DFT results

With DFT (r2SCAN), we obtain for the (11-20) facet of SrNiCu2 (R3m, no. 160) (t_film = 10.3 Å) a surface energy σ of 1.16 J/m².
With r2SCAN+rVV10, we obtain for the (001) facet of NaCrF6 (Fm-3m, no. 225) (t_film = 4.1 Å) (remark: doubtful: the reference from which the result counts may be unsound) a surface energy σ of 0.09 J/m².
Calculations on the (110) surface of Zr2Ru3PdSi3 (Amm2) (5.3 Å film) with hybrid DFT (HSE06) (remark: doubtful: it includes the strain energy of another functional's geometry) yield a surface energy σ of 2.19 J/m².
With GAM, we obtain for the (110) facet of NiAu2Sn4 (C2/m, no. 12) (t_film = 7.7 Å) (remark: doubtful: it includes the strain energy of another functional's geometry) a surface energy σ of 0.34 J/m².
Calculations on the (0001) facet of Cu3In2 (P-3m1, no. 164) (t_film = 21.5 Å) with SevenNet-0 (machine-learned potential) yield a surface energy σ of 0.46 J/m².
With DFT-PBEsol, we obtain for the (0001) facet of Pt3Te8 (R-3, no. 148) (t_film = 10.8 Å) a surface energy σ of 0.47 J/m².
Calculations on the (100) facet of Ti4CoCu3 (I4mm, no. 107) (t_film = 4.3 Å) with DFT (r2SCAN) yield a surface energy σ of 1.84 J/m².
Calculations on the (100) surface of TaMoO4 (Cmmm) (6.9 Å film) with DFT (r2SCAN) yield a surface energy σ of 1.04 J/m².
With BEEF-vdW, we obtain for the (101) facet of V5Pt4Ni (P4/mmm, no. 123) (t_film = 5.3 Å) (remark: doubtful: it includes the strain energy of another functional's geometry) a surface energy σ of 2.24 J/m².
Calculations on the (001) facet of Rb2SrSnTe4 (I-42m, no. 121) (t_film = 11.9 Å) with rev-vdW-DF2 (remark: doubtful: it includes the strain energy of another functional's geometry) yield a surface energy σ of 0.54 J/m².
With DFT (LDA), we obtain for the (010) facet of IrTe5 (C2/m, no. 12) (t_film = 8.1 Å) (remark: doubtful: it includes the strain energy of another functional's geometry) a surface energy σ of 0.83 J/m².
Calculations on the (110) facet of Sc2IrPt (P4/mmm, no. 123) (t_film = 4.5 Å) with DFT-PBEsol yield a surface energy σ of 1.56 J/m².
With DFT-PBEsol, we obtain for the (110) facet of NbMo2 (I4/mmm, no. 139) (t_film = 13.4 Å) a surface energy σ of 2.95 J/m².
Calculations on the (100) surface of CdHg2S3 (Cmc21) (12.4 Å film) with DFT (r2SCAN) yield a surface energy σ of 0.20 J/m².
Calculations on the (110) surface of ZrTiPdIn (P4mm) (10.6 Å film) with DFT-PBEsol yield a surface energy σ of 1.53 J/m².
Calculations on the (10-11) facet of Fe8Al3 (R-3m, no. 166) (t_film = 10.3 Å) with SevenNet-l3i5 (machine-learned potential) yield a surface energy σ of 2.00 J/m².